Simulation summary

r²SCAN with hybrid band edges predicts that amorphous Ga0.8Nb0.2O1.7 on 4H-SiC (remark: a learned potential made the glass) has a hole barrier of 2.632 eV.